* the reaction CH3O* → CH3* + O* on Al-terminated Al3Ta(110): r2SCAN+rVV10//rev-vdW-DF2 (remark: the same calculation in rev-vdW-DF2 missed its lab check; a structure isn't fully relaxed) activation barrier from the adsorbed reactant 1.52 eV
* the reaction Mo(NH3)Cl* → Mo(NH2)Cl* + H* on Mo/N-terminated β-Mo2N(001): harmonic transition-state theory on RPBE//rev-vdW-DF2 (remark: the program warned about an electronic state) log10 of the backward rate constant in s⁻¹ (300 °C, per site at unit coverages) -1.7